DFT results

P_In point defect close to the Al2O3/InP(001) interface, In-terminated on the InP side, 0.4 Å into the InP from interface 1, the upper cation-terminated (001) face of InP against Al2O3, site bonded to 3 O + 2 P by TASK (remark: one site in one model; shallow levels aren't counted; includes a wider rearrangement of the stack; a charge may be bound only by the small cell) -> energetically favoured charge state with EF at the top of the InP valence band 2 e, stable charge state for the Fermi level at the InP conduction band minimum -2 e